Computed values

According to PET-OMat-S+D3(BJ) (machine-learned potential), Cd2Sn2NAs3 (C2) (remark: without LO-TO splitting) has an ω_max(Γ) of 532 cm-1. At the PBEsol+D3(BJ) level, kesterite MgCu2SnSe4 shows a ΔE_f of -0.4 eV per atom.